Simulation summary

Ag2P3 (silver phosphide) [C2/m]; DD-r²SCANH with spin-orbit coupling; excess of the least direct gap over the band gap by DD-r2SCANH 0.54 eV